Calculated properties

| Compound | Symmetry | Method | Maximum local spin moment [Bohr magnetons] |
|---|---|---|---|
| NdKS2 | No. 166 | BEEF-vdW | 2.977 |